{"formula": "dehydrated a-SiO2 (strained, exposed Si sites, 1.4 free OH nm⁻²)", "case": "surface Si atom (bonded to 4 O, and to N of the adsorbate; 1.4 Å below the adsorbate-free surface's top heavy atom) beside intact adsorbed Zr(NMe2)4, coverage 0.69 × 10¹⁴ cm⁻²", "xc": "r²SCAN+rVV10", "remark": "one small patch, and a learned potential made the glass; the surface is metastable, as it has a lower form", "shortest bond length Si-O [Å]": 1.67, "longest bond length Si-O [Å]": 1.94, "bond length Si-N (to the adsorbate) [Å]": 1.84}
{"formula": "bare (110)-oriented molybdenum surface", "case": "Si atom (bonded to 3 O and C) of intact adsorbed SiPh(OMe)3, coverage 0.65 × 10¹⁴ cm⁻²", "xc": "r²SCAN+rVV10", "shortest bond length Si-O [Å]": 1.64, "longest bond length Si-O [Å]": 1.67, "bond length Si-C [Å]": 1.80, "height above the adsorbate-free surface's top heavy atom [Å]": 2.9}